Compound & Method & Remark & Static dielectric constant ε$_{0}$ \\
\hline
a-Y$_{0.55}$Hf$_{0.2}$Zr$_{0.2}$Si$_{0.05}$O$_{1.72}$ & r2SCAN & a learned potential made the glass & 21.3 \\
a-Se$_{0.53}$S$_{0.32}$Si$_{0.15}$ & r2SCAN & a learned potential made the glass & 5.85 \\
amorphous Si95Ca5 oxynitride with 73% N & r2SCAN & a learned potential made the glass & 7.74 \\
a-SiC (mass density 2.694 g cm⁻³) & r2SCAN & a learned potential made the glass & 14.0 \\
amorphous Zn74Si26 oxide & r2SCAN & a learned potential made the glass & 9.47 \\
a-Si$_{0.91}$Al$_{0.09}$O$_{1.96}$ & r2SCAN & a learned potential made the glass & 3.97 \\
a-Ti$_{0.64}$Ta$_{0.31}$Ge$_{0.05}$O$_{2.16}$ & r2SCAN & a learned potential made the glass & 25.9 \\
amorphous La51Al34Zr15 oxide & r2SCAN & a learned potential made the glass & 21.8 \\
amorphous Si87Sr7B6 oxynitride with 23% N & r2SCAN & a learned potential made the glass & 5.76 \\
a-Zr$_{0.52}$La$_{0.3}$Ti$_{0.18}$O$_{1.85}$ & r2SCAN & a learned potential made the glass & 23.3 \\
a-Ge$_{0.34}$Se$_{0.3}$Te$_{0.26}$As$_{0.1}$ & r2SCAN & a learned potential made the glass & 17.1 \\
amorphous indium tungsten oxide (W/(In+W) = 0.05) & r2SCAN & a learned potential made the glass & 17.7 \\